With SevenNet-0 (machine-learned potential), we obtain for L12 Ni3Ge [Pm-3m, no. 221] (at a pressure of 8 GPa) (remark: without LO-TO splitting) a top zone-centre optical mode of 256 1/cm.